Relaxed structures from a DFT study of the reaction C2H4(g) → C2H4* (addition to dangling bonds; one C atom bonds to each site) at two top atoms that face each other across a trough (bare Ge and bare Ge) on otherwise H-covered Si(110)

They can include metastable forms and reference structures, such as a clean host or a free molecule. Learned potentials proposed many of the starting structures, and made any amorphous part.

A slab (Ge2H22Si58), relaxed in r2SCAN+rVV10 with the first 24 atoms held:
82
Lattice="11.5311 0 0 0 10.8716 0 0 0 25" pbc="T T F"
H 0 0.499 6
H 3.844 0.499 6
H 7.687 0.499 6
H 1.922 3.578 6
H 5.766 3.578 6
H 9.609 3.578 6
H 0 5.934 6
H 3.844 5.934 6
H 7.687 5.934 6
H 1.922 9.014 6
H 5.766 9.014 6
H 9.609 9.014 6
Si 0 1.359 7.217
Si 3.844 1.359 7.217
Si 7.687 1.359 7.217
Si 1.922 2.718 7.217
Si 5.766 2.718 7.217
Si 9.609 2.718 7.217
Si 0 6.795 7.217
Si 3.844 6.795 7.217
Si 7.687 6.795 7.217
Si 1.922 8.154 7.217
Si 5.766 8.154 7.217
Si 9.609 8.154 7.217
Si 3.844 -0.001 9.135
Si 1.921 4.076 9.131
Si 5.765 4.08 9.121
Si 9.609 4.077 9.132
Si -0.001 5.435 9.131
Si 3.844 5.432 9.121
Si 7.688 5.437 9.131
Si 1.921 9.515 9.132
Si 5.765 9.514 9.135
Si 9.61 9.514 9.128
Si 7.689 10.87 9.132
Si 11.53 10.87 9.128
Si 0 1.35 11.049
Si 1.918 2.709 11.045
Si 5.771 2.71 11.031
Si 3.837 6.803 11.031
Si 7.691 6.804 11.045
Si 9.608 8.163 11.049
Si 3.845 1.356 11.061
Si 7.691 1.358 11.053
Si 9.613 2.717 11.051
Si 11.527 6.796 11.051
Si 1.917 8.155 11.053
Si 5.764 8.156 11.061
Si 5.768 4.102 12.926
Si 3.843 5.405 12.922
Si 7.683 0.019 12.989
Si 1.915 4.064 12.96
Si 9.608 4.076 12.97
Si 0.001 5.436 12.969
Si 7.693 5.448 12.96
Si 1.926 9.497 12.987
Si 5.767 9.517 12.987
Si 9.606 9.519 12.975
Si 0.002 10.866 12.976
Si 3.842 10.87 12.989
Si 3.816 1.384 14.905
Si 7.668 1.405 14.909
Si 11.516 1.367 14.881
Si 1.897 2.716 14.883
Si 9.604 2.718 14.887
Ge 5.724 2.791 14.894
Ge 3.883 6.733 14.877
Si 0.003 6.795 14.886
Si 7.713 6.796 14.883
Si 1.936 8.111 14.909
Si 5.796 8.131 14.903
Si 9.623 8.146 14.881
H 3.833 0.509 16.115
H 7.667 0.519 16.112
H 11.52 0.493 16.094
H 1.895 3.604 16.085
H 9.629 3.6 16.093
H 7.713 5.91 16.087
H 11.511 5.913 16.093
H 1.943 8.995 16.114
H 5.775 9.004 16.115
H 9.62 9.019 16.094

A slab (C2Ge2H26Si58), relaxed in r2SCAN+rVV10 with the first 24 atoms held:
88
Lattice="11.5311 0 0 0 10.8716 0 0 0 25" pbc="T T F"
H 0 0.499 6
H 3.844 0.499 6
H 7.687 0.499 6
H 1.922 3.578 6
H 5.766 3.578 6
H 9.609 3.578 6
H 0 5.934 6
H 3.844 5.934 6
H 7.687 5.934 6
H 1.922 9.014 6
H 5.766 9.014 6
H 9.609 9.014 6
Si 0 1.359 7.217
Si 3.844 1.359 7.217
Si 7.687 1.359 7.217
Si 1.922 2.718 7.217
Si 5.766 2.718 7.217
Si 9.609 2.718 7.217
Si 0 6.795 7.217
Si 3.844 6.795 7.217
Si 7.687 6.795 7.217
Si 1.922 8.154 7.217
Si 5.766 8.154 7.217
Si 9.609 8.154 7.217
Si 3.844 0.004 9.134
Si 7.688 0.002 9.132
Si 1.922 4.078 9.132
Si 5.766 4.07 9.137
Si 9.608 4.082 9.126
Si 0.001 5.434 9.128
Si 3.847 5.43 9.132
Si 7.682 5.432 9.124
Si 1.926 9.512 9.131
Si 5.764 9.515 9.126
Si 9.608 9.513 9.128
Si 0.001 10.869 9.126
Si 3.853 1.369 11.05
Si 7.685 1.37 11.044
Si 11.526 1.372 11.031
Si 9.606 2.729 11.046
Si 7.685 6.78 11.047
Si 11.529 6.792 11.048
Si 1.922 8.145 11.05
Si 5.771 8.148 11.041
Si 9.601 8.143 11.041
Si 1.926 2.719 11.05
Si 5.77 2.735 11.073
Si 3.847 6.789 11.063
Si 3.889 5.331 12.937
Si 9.587 9.521 12.939
Si 1.925 9.562 12.926
Si 5.771 9.568 12.911
Si 11.505 10.87 12.932
Si 3.847 0.048 12.992
Si 7.694 0.05 12.986
Si 1.91 4.051 12.998
Si 9.608 4.068 12.983
Si 0.002 5.427 12.964
Si 7.667 5.405 12.955
Si 5.798 3.974 13.079
Ge 3.849 6.951 14.719
Si 11.496 1.328 14.849
Si 7.72 6.795 14.847
Si 5.875 8.233 14.829
Si 3.93 1.416 14.904
Si 7.606 1.412 14.904
Si 1.909 2.617 14.868
Si 9.582 2.678 14.878
Si 11.519 6.815 14.86
Si 1.848 8.236 14.857
Si 9.611 8.171 14.857
Ge 5.778 2.941 15.275
H 11.499 0.431 16.047
H 3.815 0.468 16.063
H 7.734 0.466 16.062
H 1.783 3.466 16.092
H 9.643 3.565 16.083
H 0.018 5.976 16.1
H 7.688 5.98 16.101
H 9.603 9.024 16.084
H 1.92 9.059 16.103
H 5.807 9.065 16.068
H 3.726 4.577 16.23
C 3.457 5.566 16.583
H 2.407 5.779 16.749
H 5.478 6.112 16.925
C 4.44 6.424 16.973
H 4.218 7.373 17.448

A slab (C2Ge2H26Si58), relaxed in r2SCAN+rVV10 with the first 24 atoms held:
88
Lattice="11.5311 0 0 0 10.8716 0 0 0 25" pbc="T T F"
H 0 0.499 6
H 3.844 0.499 6
H 7.687 0.499 6
H 1.922 3.578 6
H 5.766 3.578 6
H 9.609 3.578 6
H 0 5.934 6
H 3.844 5.934 6
H 7.687 5.934 6
H 1.922 9.014 6
H 5.766 9.014 6
H 9.609 9.014 6
Si 0 1.359 7.217
Si 3.844 1.359 7.217
Si 7.687 1.359 7.217
Si 1.922 2.718 7.217
Si 5.766 2.718 7.217
Si 9.609 2.718 7.217
Si 0 6.795 7.217
Si 3.844 6.795 7.217
Si 7.687 6.795 7.217
Si 1.922 8.154 7.217
Si 5.766 8.154 7.217
Si 9.609 8.154 7.217
Si 3.846 0.004 9.134
Si 7.686 0.002 9.131
Si 1.923 4.078 9.13
Si 5.768 4.07 9.139
Si 9.606 4.083 9.125
Si 0.001 5.431 9.123
Si 3.849 5.43 9.135
Si 7.682 5.435 9.127
Si 1.926 9.514 9.127
Si 5.764 9.512 9.13
Si 9.606 9.512 9.129
Si 11.53 10.869 9.128
Si 3.857 1.37 11.048
Si 7.683 1.372 11.041
Si 11.523 1.374 11.034
Si 1.926 2.715 11.044
Si 9.602 2.731 11.044
Si 11.529 6.787 11.04
Si 1.921 8.142 11.038
Si 5.772 8.148 11.049
Si 9.607 8.141 11.041
Si 5.768 2.743 11.081
Si 3.849 6.788 11.07
Si 7.686 6.78 11.055
Si 11.514 0.014 12.945
Si 9.602 9.518 12.94
Si 1.927 9.569 12.9
Si 5.779 9.567 12.921
Si 3.852 0.046 12.987
Si 7.709 0.036 12.968
Si 1.9 4.046 12.987
Si 9.595 4.067 12.984
Si 3.867 5.33 12.95
Si 7.655 5.41 12.969
Si 11.522 5.419 12.953
Si 5.789 3.973 13.098
Ge 3.851 6.973 14.726
Si 11.508 6.805 14.845
Si 1.821 8.241 14.817
Si 3.941 1.406 14.902
Si 7.638 1.375 14.887
Si 11.522 1.353 14.868
Si 1.941 2.645 14.874
Si 9.59 2.676 14.879
Si 7.702 6.804 14.864
Si 5.857 8.244 14.854
Si 9.605 8.167 14.86
Ge 5.815 2.888 15.274
H 7.77 0.428 16.043
H 3.8 0.457 16.057
H 11.519 0.453 16.064
H 1.87 3.547 16.073
H 9.624 3.565 16.083
H 0.031 5.975 16.091
H 7.672 5.982 16.114
H 9.621 9.021 16.086
H 1.873 9.077 16.054
H 5.785 9.078 16.093
H 3.768 4.625 16.319
C 4.16 5.591 16.612
H 5.238 5.666 16.686
C 3.329 6.584 17.034
H 2.258 6.428 17.082
H 3.713 7.515 17.437

A slab (C2Ge2H26Si58), relaxed in r2SCAN+rVV10 with the first 24 atoms held:
88
Lattice="11.5311 0 0 0 10.8716 0 0 0 25" pbc="T T F"
H 0 0.499 6
H 3.844 0.499 6
H 7.687 0.499 6
H 1.922 3.578 6
H 5.766 3.578 6
H 9.609 3.578 6
H 0 5.934 6
H 3.844 5.934 6
H 7.687 5.934 6
H 1.922 9.014 6
H 5.766 9.014 6
H 9.609 9.014 6
Si 0 1.359 7.217
Si 3.844 1.359 7.217
Si 7.687 1.359 7.217
Si 1.922 2.718 7.217
Si 5.766 2.718 7.217
Si 9.609 2.718 7.217
Si 0 6.795 7.217
Si 3.844 6.795 7.217
Si 7.687 6.795 7.217
Si 1.922 8.154 7.217
Si 5.766 8.154 7.217
Si 9.609 8.154 7.217
Si 3.844 0.004 9.134
Si 7.688 0.002 9.132
Si 1.922 4.078 9.132
Si 5.766 4.07 9.137
Si 9.608 4.082 9.126
Si 0.001 5.434 9.128
Si 3.847 5.43 9.132
Si 7.682 5.432 9.124
Si 1.926 9.512 9.131
Si 5.764 9.515 9.126
Si 9.608 9.513 9.128
Si 0.001 10.869 9.126
Si 3.853 1.369 11.05
Si 7.685 1.37 11.044
Si 11.526 1.372 11.031
Si 9.606 2.729 11.045
Si 7.685 6.78 11.047
Si 11.528 6.792 11.048
Si 1.922 8.145 11.05
Si 5.77 8.148 11.041
Si 9.601 8.143 11.041
Si 1.925 2.719 11.05
Si 5.769 2.735 11.073
Si 3.847 6.789 11.064
Si 3.888 5.332 12.938
Si 9.586 9.521 12.939
Si 1.925 9.561 12.926
Si 5.771 9.568 12.911
Si 11.504 10.87 12.932
Si 3.847 0.048 12.992
Si 7.694 0.05 12.986
Si 1.91 4.051 12.998
Si 9.607 4.068 12.983
Si 0.001 5.427 12.964
Si 7.666 5.405 12.955
Si 5.797 3.975 13.079
Ge 3.849 6.952 14.72
Si 11.495 1.328 14.85
Si 7.719 6.795 14.847
Si 5.874 8.233 14.83
Si 3.93 1.416 14.904
Si 7.606 1.411 14.904
Si 1.909 2.618 14.868
Si 9.581 2.677 14.878
Si 11.519 6.815 14.86
Si 1.848 8.235 14.857
Si 9.61 8.171 14.858
Ge 5.778 2.94 15.274
H 11.498 0.431 16.048
H 3.814 0.468 16.062
H 7.733 0.466 16.061
H 1.784 3.466 16.092
H 9.641 3.565 16.083
H 0.017 5.976 16.1
H 7.687 5.979 16.101
H 9.603 9.024 16.084
H 1.919 9.059 16.102
H 5.806 9.065 16.068
H 3.733 4.574 16.233
C 3.456 5.562 16.584
H 2.405 5.77 16.744
H 5.472 6.123 16.936
C 4.432 6.427 16.979
H 4.202 7.376 17.449
